Simulation summary

orthorhombic BaSe2 (barium diselenide) (Cmce) by HSE06+D3 => magnetization M 0.0 μB per atom
LiAl5 (Cmcm) by r2SCAN, for the best-conducting or the mean polarisation => lowest plasmon energy for the electric field along the most conductive direction or averaged over directions 15.03 eV